We ran DFT (r2SCAN) on PtPd<sub>8</sub>Co<sub>2</sub> (C2/m, no. 12) and found that its m(Co) is 2.34 Bohr magnetons and its m(Pt) is 0.28 Bohr magnetons.
When AlInNi<sub>2</sub>Co<sub>2</sub>Mn<sub>2</sub> (P-4m2, no. 115) is calculated with DFT (r2SCAN), the m(Co) is 1.35 Bohr magnetons, the m(Ni) is 0.55 Bohr magnetons, the m(In) is -0.06 Bohr magnetons and the m(Al) is -0.09 Bohr magnetons.
We ran DFT (r2SCAN) on Co<sub>3</sub>Ta<sub>2</sub>P (P6<sub>3</sub>/mmc, no. 194) and found that its m(Ta) is 0.12 Bohr magnetons and its m(Co) is 0.15 Bohr magnetons.
We ran DFT (r2SCAN) on ZrNi8 (I4/mmm) and found that its m(Zr) is -0.12 Bohr magnetons.
When GaCo<sub>3</sub>Nb<sub>2</sub> (P6<sub>3</sub>/mmc, no. 194) is calculated with DFT (r2SCAN), the m(Nb) is 0.41 Bohr magnetons, the m(Co) is 1.90 Bohr magnetons and the m(Ga) is -0.03 Bohr magnetons.
We ran DFT (r2SCAN) on Mn<sub>3</sub>Cr (P-4m2, no. 115) and found that its m(Cr) is -3.23 Bohr magnetons.
We ran DFT (r2SCAN) on Rh<sub>5</sub>Cr<sub>2</sub>Ge (Pbam, no. 55) and found that its m(Cr) is 2.84 Bohr magnetons and its m(Ge) is -0.04 Bohr magnetons.
When ZnNiFeF6 (P42nm) is calculated with r2SCAN+U, the m(Ni) is -1.75 Bohr magnetons and the m(Fe) is 3.47 Bohr magnetons.